{"compound": "BaRhAs2", "space_group": "Fmm2", "method": "r²SCAN", "ρλ product along the least favorable axis [×10⁻¹⁶ Ω m²]": 159}
{"compound": "monoclinic Gd₂Fe₁₂P₇ (gadolinium iron phosphide)", "space_group": "Pm", "method": "r²SCAN", "ρλ product along the least favorable axis [×10⁻¹⁶ Ω m²]": 63.1, "current spin polarisation P [%]": -4}
{"compound": "orthorhombic Hf-Co-Sn compound HfCo₂Sn₂", "space_group": "Pmmn", "method": "r²SCAN", "ρλ product along the least favorable axis [×10⁻¹⁶ Ω m²]": 116, "current spin polarisation P [%]": 3}
{"compound": "tetragonal Mn-Pt-Zn compound MnPt₂Zn", "space_group": "P4/mmm", "method": "r²SCAN", "ρλ product along the least favorable axis [×10⁻¹⁶ Ω m²]": 17.0}
{"compound": "monoclinic Cu-Au compound Cu₃Au₂", "space_group": "C2/m", "method": "r²SCAN", "ρλ product along the least favorable axis [×10⁻¹⁶ Ω m²]": 9.36}
{"compound": "Sc4HfAg3", "space_group": "P4/mmm", "method": "r²SCAN", "ρλ product along the least favorable axis [×10⁻¹⁶ Ω m²]": 27.9}
{"compound": "hexagonal Ca₆RuSb₂ (calcium ruthenium antimonide)", "space_group": "P6̄2m", "method": "r²SCAN+rVV10", "ρλ product along the least favorable axis [×10⁻¹⁶ Ω m²]": 195}
{"compound": "orthorhombic La-Pt-Sn compound La₄PtSn₈", "space_group": "Pmm2", "method": "r²SCAN", "ρλ product along the least favorable axis [×10⁻¹⁶ Ω m²]": 118}
{"compound": "monoclinic La-Ni-Pd-Cu compound La₂NiPdCu", "space_group": "P2₁/m", "method": "r²SCAN", "ρλ product along the least favorable axis [×10⁻¹⁶ Ω m²]": 25.5}
{"compound": "orthorhombic Ti-Ta-Nb compound TiTa₆Nb", "space_group": "Amm2", "method": "r²SCAN", "ρλ product along the least favorable axis [×10⁻¹⁶ Ω m²]": 5.83}
{"compound": "tetragonal K₄MgF₅ (potassium magnesium fluoride)", "space_group": "I4/m", "method": "r²SCAN", "ρλ product along the least favorable axis [×10⁻¹⁶ Ω m²]": 263, "current spin polarisation P [%]": 17}
{"compound": "orthorhombic Ca-Bi compound CaBi₃", "space_group": "Cmcm", "method": "r²SCAN+rVV10", "ρλ product along the least favorable axis [×10⁻¹⁶ Ω m²]": 19.4}
{"compound": "monoclinic Ta-Mo compound Ta₅Mo₃", "space_group": "C2/m", "method": "r²SCAN", "ρλ product along the least favorable axis [×10⁻¹⁶ Ω m²]": 12.0}
{"compound": "TaNbCSe2", "space_group": "P3m1", "method": "r²SCAN+rVV10", "ρλ product along the least favorable axis [×10⁻¹⁶ Ω m²]": 451}
{"compound": "orthorhombic Y₃AlSe₂ (yttrium aluminum selenide)", "space_group": "Immm", "method": "r²SCAN+rVV10", "ρλ product along the least favorable axis [×10⁻¹⁶ Ω m²]": 47.8}
{"compound": "orthorhombic Ti-Ni-Cu compound TiNi₂Cu", "space_group": "Pmmn", "method": "r²SCAN", "ρλ product along the least favorable axis [×10⁻¹⁶ Ω m²]": 21.8}
{"compound": "Sr2Ir3AuGe4", "space_group": "P-4m2", "method": "r²SCAN", "ρλ product along the least favorable axis [×10⁻¹⁶ Ω m²]": 33.0}
{"compound": "monoclinic V-Pd-Pt compound V₂Pd₈Pt", "space_group": "C2/m", "method": "r²SCAN", "ρλ product along the least favorable axis [×10⁻¹⁶ Ω m²]": 18.8, "current spin polarisation P [%]": -18}
{"compound": "Ni2Cu5Zn5", "space_group": "C2/m", "method": "r²SCAN", "ρλ product along the least favorable axis [×10⁻¹⁶ Ω m²]": 9.43}
{"compound": "hexagonal ScSe (scandium selenide)", "space_group": "P6̄m2", "method": "r²SCAN", "ρλ product along the least favorable axis [×10⁻¹⁶ Ω m²]": 39.8, "current spin polarisation P [%]": 0.0}
{"compound": "hexagonal ordered W₀.₅Mo₀.₅CoP₂", "space_group": "P6̄m2", "method": "r²SCAN", "ρλ product along the least favorable axis [×10⁻¹⁶ Ω m²]": 13.1}
{"compound": "monoclinic La₄CoGe₂ (lanthanum cobalt germanide)", "space_group": "P2₁/m", "method": "r²SCAN", "ρλ product along the least favorable axis [×10⁻¹⁶ Ω m²]": 75.5}
{"compound": "rhombohedral AgAuF₂ (silver gold fluoride)", "space_group": "R3̄m", "method": "r²SCAN", "ρλ product along the least favorable axis [×10⁻¹⁶ Ω m²]": 79.3}
{"compound": "tetragonal Sc-Cu-Au compound Sc₃CuAu₂", "space_group": "P4/mmm", "method": "r²SCAN", "ρλ product along the least favorable axis [×10⁻¹⁶ Ω m²]": 14.8}
{"compound": "hexagonal La-Ni-Pt-Zn compound La₃Ni₂PtZn₃", "space_group": "P6̄2m", "method": "r²SCAN", "ρλ product along the least favorable axis [×10⁻¹⁶ Ω m²]": 19.5}
{"compound": "orthorhombic Mg-Rh-Sn compound Mg₆Rh₅Sn", "space_group": "Immm", "method": "r²SCAN", "ρλ product along the least favorable axis [×10⁻¹⁶ Ω m²]": 27.0}
{"compound": "hexagonal AsTe₃Ti₃", "space_group": "P6₃/m", "method": "r²SCAN+rVV10", "ρλ product along the least favorable axis [×10⁻¹⁶ Ω m²]": 109, "current spin polarisation P [%]": -13}
{"compound": "orthorhombic Y₃CoC₄ (yttrium cobalt carbide)", "space_group": "Immm", "method": "r²SCAN", "ρλ product along the least favorable axis [×10⁻¹⁶ Ω m²]": 83.3}
{"compound": "tetragonal Sc-Rh-In compound ScRh₅In₄", "space_group": "P4/mmm", "method": "r²SCAN", "ρλ product along the least favorable axis [×10⁻¹⁶ Ω m²]": 39.2}
{"compound": "Ba3AgAu2", "space_group": "Cmmm", "method": "r²SCAN", "ρλ product along the least favorable axis [×10⁻¹⁶ Ω m²]": 16.5}
{"compound": "monoclinic Mg-Ga-Sn compound MgGa₆Sn₂", "space_group": "C2/m", "method": "r²SCAN", "ρλ product along the least favorable axis [×10⁻¹⁶ Ω m²]": 11.3}
{"compound": "tetragonal Co-Ni-Al compound CoNi₁₂Al₃", "space_group": "P4/mmm", "method": "r²SCAN", "ρλ product along the least favorable axis [×10⁻¹⁶ Ω m²]": 20.2, "current spin polarisation P [%]": 34}